{"formula": "reaction of SiBr4 with CH3CH(CH3)OH to form SiBr3OCH(CH3)2 and HBr in the gas phase", "xc": "PW6B95-D3(BJ)//ωB97X-D3(BJ)", "remark": "the same calculation in ωB97M-V missed its lab check on activation energies; part of the path wasn't followed, so the barrier may be higher", "Δ‡H at 298 K (singlet PES, referenced to separated reactants) [kJ/mol]": 45.4}
{"formula": "beta-Ga2O3", "sg": "C2/m", "case": "Ca on Ga's site next to interstitial H, charge +1, spin 1/2, on the Ga site with 6 O at a mean 2.00 Å, about C1 symmetry, nucleus: O with 2 Ga at 1.90 to 2.07 Å and 1 Ca at 2.31 Å, with the most spin", "xc": "PBEsol on HSE06 geometries", "a_iso(¹⁷O) [MHz]": -25.0, "axial component of the ¹⁷O hyperfine tensor, (A∥ − A_iso)/2 [MHz]": -76.0, "¹⁷O quadrupole coupling constant [MHz]": -6.93, "Voronoi spin population of the atom [electrons]": 0.520}
{"formula": "H interstitial (H_i) near the interface, o-Hf0.5Zr0.5O2(100) on a-Al2O3", "case": "3.6 Å into the amorphous Al2O3 from interface 1, bonded to 1 O at charge +1, bonded to 2 Al at charge -1, Fermi level at the VBM of orthorhombic Hf0.5Zr0.5O2, against H2 molecules", "xc": "HSE06", "remark": "one site in one model; includes a wider rearrangement of the stack; not checked against measurements", "formation energy (q = +1) [eV]": -3.13}
{"formula": "the gas-phase ligand exchange InCl3 + SiH2I2 → InCl2I + SiH2ClI", "xc": "ωB97X-D3(BJ)", "S(products) − S(reactants) at 298 K and 1 bar [J/(mol K)]": 13.0, "ΣZPE(products) − ΣZPE(reactants) [kJ/mol]": 0.9}
{"formula": "the gas-phase dissociative electron attachment e⁻ + InCl2(iPr-amd) → InCl(iPr-amd) + Cl⁻", "case": "iPr-amd: N,N'-diisopropylacetamidinato", "xc": "ωB97M-V//ωB97X-D3(BJ)", "remark": "not checked against measurements", "0 K thermochemical limit for the reaction [eV]": 0.53}
{"formula": "silicon (100) surface (2×1) whose dimers each carry one hydrogen atom and one OH group, with all the groups on the same side of the row", "case": "O atom (in C4H12O4Ti; bonded to C and Ti; accepting an H bond from O) of reacted Ti(OMe)4 (turned into C4H13O5Ti (with OH from the slab, on Si)), coverage 0.85 per nm²", "xc": "r2SCAN+rVV10", "remark": "the surface is metastable, as it has a lower form; other products may be lower", "bond distance R(O–C) [Å]": 1.42, "bond distance R(O–Ti) [Å]": 1.90, "r(H···A) as hydrogen-bond acceptor from O–H [Å]": 1.76, "height above the topmost non-hydrogen atom of the adsorbate-free surface [Å]": 1.3}
{"formula": "metathesis reaction PtHF5 + SiH4 → PtH2F4 + SiH3F in the gas phase", "xc": "ωB97X-D3(BJ)", "remark": "a species has a lower, rearranged form", "S(products) − S(reactants) at 298 K and 1 bar [J/(mol K)]": 14.1, "ΣZPE(products) − ΣZPE(reactants) [kJ/mol]": 7.6}
{"formula": "amorphous indium gallium zinc oxide with an atomic ratio of In:Ga:Zn = 2:1:3", "case": "O atom (bonded to 4 Zn; 3.16 Å from the defect) at an O vacancy (charge +2; the missing O was bonded to 1 Ga and 3 Zn; nearest metals Zn at 2.3 Å, Zn at 2.4 Å, Zn at 2.6 Å, Ga at 3.0 Å and Zn at 3.4 Å)", "xc": "HSE06 on r2SCAN geometries", "remark": "such values missed their lab check; a learned potential made the glass", "C_Q(¹⁷O) [MHz]": -3.47}